{"compound": "YSeF", "space_group": "P6_3/mmc, No. 194", "system": "(10-10) face, 3.5 Å slab", "method": "r²SCAN", "E_vac − E_CBM [eV]": 3.34}
{"compound": "Sn4GeS5Se5", "space_group": "Cm", "system": "sheet, 1 layer", "method": "PBEsol+D3(BJ)", "remark": "doubtful", "E_vac − E_CBM [eV]": 5.46}
{"compound": "NaIBr3", "space_group": "P-1, No. 2", "system": "(1 0 0) face, 11.1 Å slab", "method": "GGA-PBEsol", "E_vac − E_CBM [eV]": 4.80}
{"compound": "ScAgSe2", "space_group": "P-3m1, No. 164", "system": "(10-10) face, 6.7 Å slab", "method": "r²SCAN", "E_vac − E_CBM [eV]": 4.09}
{"compound": "CaMgO2", "system": "(010)-oriented film, roughly 9 Å in thickness, outermost Mg sites occupied by Zn", "method": "r²SCAN", "E_vac − E_CBM [eV]": 1.34}
{"compound": "Cd4ZnS4Te", "space_group": "I-4m2, No. 119", "system": "(1 0 0) face, 4.1 Å slab", "method": "r²SCAN", "E_vac − E_CBM [eV]": 3.58}
{"compound": "KLi2F3", "space_group": "I4/mmm", "system": "(100) surface, 7.5 Å film", "method": "r²SCAN", "E_vac − E_CBM [eV]": 0.55}
{"compound": "Pb4CdTe5", "system": "(100) film, about 8 Å thick ({322} on the underlying cubic axes)", "method": "GGA-PBEsol", "E_vac − E_CBM [eV]": 4.13}
{"compound": "CdHgS2", "space_group": "Pna2_1, No. 33", "system": "(1 0 0) face, 3.6 Å slab", "method": "sX-LDA", "E_vac − E_CBM [eV]": 4.09}
{"compound": "Bi2In3SbTe9", "space_group": "Cm", "system": "sheet, 1 layer", "method": "LDA", "remark": "doubtful", "E_vac − E_CBM [eV]": 5.12}
{"compound": "K2HSBr", "space_group": "P2_1/m, No. 11", "system": "(0 1 0) face, 7.2 Å slab", "method": "r²SCAN", "E_vac − E_CBM [eV]": 1.34}
{"compound": "MgH2OCl2", "space_group": "Pnma", "system": "(001) surface, 16.9 Å film", "method": "HSE06", "E_vac − E_CBM [eV]": 3.23}
{"compound": "Ac2SiBr2", "space_group": "P-3m1, No. 164", "system": "two-dimensional (2D) nanosheet, 1 layer thick", "method": "rVV10", "E_vac − E_CBM [eV]": 4.29}
{"compound": "PdGeS3", "system": "Fe substituting for Pd in a sheet, 1 in 4", "method": "HSE06", "remark": "doubtful", "E_vac − E_CBM [eV]": 4.47}
{"compound": "In3GaAsSb3", "space_group": "R3m, No. 160", "system": "(11-20) face, 4.5 Å slab", "method": "HSE06", "E_vac − E_CBM [eV]": 3.55}
{"compound": "CsGaSe2", "space_group": "C2/c", "system": "(001) surface, 11.3 Å film", "method": "HSE06", "E_vac − E_CBM [eV]": 2.36}
{"compound": "Ca2LaSbO6", "space_group": "P2_1/c, No. 14", "system": "(0 0 1) face, 8.2 Å slab", "method": "HISS+SOC", "remark": "doubtful: the cells may differ in a second way, such as a distortion that only some of them made, so their differences needn't come from the stated change", "E_vac − E_CBM [eV]": 1.02}
{"compound": "PbF3", "space_group": "Fm-3m, No. 225", "system": "(0 0 1) face, 9.0 Å slab", "method": "HSE06", "E_vac − E_CBM [eV]": 5.16}
{"compound": "InGaNAs", "space_group": "Cm", "system": "(010) surface, 9.2 Å film", "method": "HSE12s", "remark": "doubtful: this k-mesh is coarse for a metal", "E_vac − E_CBM [eV]": 4.45}
{"compound": "Sc2Te3", "space_group": "P2_1/m, No. 11", "system": "(0 1 0) face, 10.1 Å slab", "method": "GGA-PBEsol", "E_vac − E_CBM [eV]": 4.55}
{"compound": "MgGa2GeO6", "space_group": "C2/c, No. 15", "system": "(0 1 0) face, 10.4 Å slab", "method": "r²SCAN+D3(BJ)", "E_vac − E_CBM [eV]": 5.32}
{"compound": "monoclinic FeAsO4", "system": "(0 1 0) face, 12.2 Å slab", "method": "GGA-PBEsol", "remark": "not the ground state", "E_vac − E_CBM [eV]": 6.12}
{"compound": "Cs2VOF5", "space_group": "I4mm, No. 107", "system": "(1 0 0) face, 12.4 Å slab", "method": "GGA-PBEsol", "E_vac − E_CBM [eV]": 4.84}
{"compound": "Pd3V2S8", "space_group": "P-3m1, No. 164", "system": "two-dimensional (2D) nanosheet, 1 layer thick", "method": "vdW-DF", "E_vac − E_CBM [eV]": 5.10}
{"compound": "VMoO5", "space_group": "Cm, No. 8", "system": "(0 1 0) face, 7.4 Å slab", "method": "GGA-PBEsol", "E_vac − E_CBM [eV]": 5.07}
{"compound": "InGeI3", "space_group": "Cmcm", "system": "(110) surface, 8.3 Å film", "method": "GGA-PBEsol", "E_vac − E_CBM [eV]": 3.70}
{"compound": "MgSnO3", "space_group": "R3c, No. 161", "system": "(11-20) face, 10.5 Å slab", "method": "SCAN", "E_vac − E_CBM [eV]": 5.38}
{"compound": "beta-NaFeO2-type MgSnN2", "system": "(1 0 0) face, 11.8 Å slab", "method": "LDA", "E_vac − E_CBM [eV]": 4.42}
{"compound": "In2AlNAs2", "space_group": "I-4m2", "system": "(100) surface, 5.9 Å film", "method": "HSEsol", "E_vac − E_CBM [eV]": 4.45}
{"compound": "Bi3InSe6", "space_group": "Cmc21", "system": "(100) surface, 11.5 Å film", "method": "GGA-PBEsol", "E_vac − E_CBM [eV]": 4.12}
{"compound": "Al2GaP2As", "space_group": "Imm2", "system": "(010) surface, 3.9 Å film", "method": "rev-vdW-DF2", "E_vac − E_CBM [eV]": 3.83}
{"compound": "InGa3Se4", "system": "two-dimensional (2D) nanosheet", "method": "HISS", "remark": "doubtful", "E_vac − E_CBM [eV]": 3.72}